Simulation summary

r2SCAN gives Ti$_2$V$_2$Al$_3$ (Cmmm, no. 65) a minimum V–V interatomic distance of 2.50 Å, a closest Ti–V contact distance of 2.62 Å and a minimum Al–Al interatomic distance of 2.67 Å.
r2SCAN gives Y16Mg3Ir4Al (R3m) a cell volume per atom of 27.0 Å^3/atom.